monolayer BN stacked on monolayer Bi2Te2Se was studied in r2SCAN+rVV10 with HSE06 band edges, where its conduction band offset (top layer relative to the bottom layer) equals 3.84 eV. Within r2SCAN+rVV10, Co2Si (001) (Pnma) grown on Cs2HgO2 (110) (I4/mmm) is found to have a shortest distance across the interface of 1.65 Å and an interface dipole (ID) of 3.10 eV. the Ti/GaSb (100) interface was studied in r2SCAN with HSE06 band edges (remark: this method failed a lab check: a barrier's change between two contacts on one III–V crystal; this method failed a lab check: a barrier's change between two nitrides or other such compounds on Si or Ge), where its electron barrier height equals 0.345 eV and its hole barrier height equals 0.193 eV. Within r2SCAN+rVV10 with HSE06 band edges, Cu2ZnGeS4 (001) (I-42m) on top of Cu3TaS4 (100) (P-43m) is found to have a valence band offset (film relative to the substrate) of 0.773 eV and a conduction band offset (film relative to the substrate) of -0.413 eV. Within r2SCAN+rVV10, BeSiN2 (100) (Pna21) grown on CaO (100) (Fm-3m), lattice match 2 is found to have a work of separation per unit area of 1.71 J m-2, a shortest distance across the interface of 1.67 Å and an interface dipole (ID) of 2.48 eV. Hf (0001) (P63/mmc) grown on PtS2 (0001) (P-3m1) was studied in r2SCAN+rVV10, where its shortest distance across the interface equals 2.43 Å and its interface dipole (ID) equals -0.628 eV. Within r2SCAN+rVV10 with HSE06 band edges, Pm-3m MgAg(100) on I-42m NiSi3P4(100) (remark: this method failed a lab check: a barrier's change between two metals on one substrate) is found to have an electron barrier height of 0.573 eV and a hole barrier height of 0.340 eV. Within r2SCAN+rVV10, AlInN2 (100) (Pmc21) [wurtzite (11-20)] grown on Pr2O2S (01-11) (P-3m1) is found to have a work of separation per unit area of 1.68 J m-2, a shortest distance across the interface of 1.81 Å and an interface dipole (ID) of 1.30 eV. Within r2SCAN+rVV10, LaCd (110) (Pm-3m) grown on ScAlN2 (110) (Pmc21) [wurtzite (10-10)] is found to have a shortest distance across the interface of 2.30 Å and an interface dipole (ID) of 0.884 eV. Within a dielectric-dependent hybrid + spin-orbit coupling, a β-Al1.25In0.25Ga0.5O3/β-AlIn0.25Ga0.75O3 heterostructure, strained to β-Al0.75Ga1.25O3 (001) is found to have a conduction band offset (second layer relative to the first layer) of -0.145 eV, a theoretical energy gap of the first layer of 6.04 eV and a theoretical energy gap of the second layer of 5.82 eV. GdAlO3 (110) (Pnma) grown on BN (0001) (P63/mmc) was studied in r2SCAN+rVV10, where its work of separation per unit area equals 0.457 J m-2, its shortest distance across the interface equals 2.68 Å and its interface dipole (ID) equals 0.289 eV. Cu (110) (Fm-3m) on top of ZrO2 (110) (Fm-3m), lattice match 4 was studied in r2SCAN+rVV10 with HSE06 band edges (remark: this method failed a lab check: a barrier's change between two metals on one substrate), where its electron barrier height equals 1.61 eV and its hole barrier height equals 3.38 eV. In experiments on Cu on ZrO2, the Schottky barrier for electrons is 3.25 eV (ALD film on (100) Si, internal photoemission). Immm Na2PtO2(001) on Pa-3 RuTe2(110) was studied in r2SCAN+rVV10 with HSE06 band edges, where its valence band offset (film relative to the substrate) equals 0.0475 eV and its conduction band offset (film relative to the substrate) equals 2.54 eV. ScZr2In (space group P4/mmm) was studied in r²SCAN, where its volume per atom equals 22 Å3/atom. Within r2SCAN+rVV10, Nb (110) (Im-3m) grown on GeO2 (100) (P42/mnm) is found to have a shortest distance across the interface of 1.98 Å and an interface dipole (ID) of -0.903 eV. Sn (100) bonded to Ti-terminated Ti2SnC (0001) (211 MAX structure) was studied in r2SCAN+rVV10, where its interface separation energy equals 3.31 J m-2, its Wad (capped at 2γ_metal) equals 1.19 J m-2, its contact angle equals 0 degrees and its metal–substrate distance equals 2.30 Å. A (0 3 1)-oriented surface of MnNi2 (space group Immm) was studied in r²SCAN, where its workfunction equals 4.8 eV. The (001) surface of La2ZnBi4 (space group P-4m2) was studied in r2SCAN+rVV10, where its surface energy γ equals 0.9 J m-2. ZrO2 (110) (Fm-3m) on top of ZnTiO3 (10-14) (R-3) was studied in r2SCAN+rVV10 with HSE06 band edges, where its valence band offset (film relative to the substrate) equals 0.581 eV and its conduction band offset (film relative to the substrate) equals 0.815 eV. Within r2SCAN+rVV10 with HSE06 band edges, ZrO2 (100) (P42/nmc) on top of Ge (111) (Fd-3m), lattice match 2 is found to have a valence band offset (film relative to the substrate) of -4.43 eV and a conduction band offset (film relative to the substrate) of 0.589 eV. Measurements on the interface of Ge with ZrO2 find a valence band offset of 3.36 eV (in size, XPS) and a conduction band offset of 1.76 eV (in size, XPS). ZrGe (110) (Pnma) on top of CdTe (110) (F-43m) was studied in r2SCAN+rVV10 with HSE06 band edges (remark: this method failed a lab check: a barrier's change between two metals on one substrate), where its electron barrier height equals 0.189 eV and its hole barrier height equals 1.10 eV. Within r2SCAN+rVV10, InSiTe3 (0001) (P-31m) grown on CaSO4 (100) (Cmcm) is found to have a work of separation per unit area of 0.244 J m-2, a shortest distance across the interface of 3.28 Å and an interface dipole (ID) of 0.0508 eV. Within r2SCAN+rVV10, WN (10-10) (P-6m2) grown on InSe (0001) (R3m) (remark: this method failed a lab check: work of separation) is found to have a work of separation per unit area of 0.336 J m-2. Within r2SCAN with HSE06 band edges, Mn3Cd on amorphous SiO2 (remark: a learned potential made the glass; doubtful) is found to have a hole barrier height of 5.40 eV.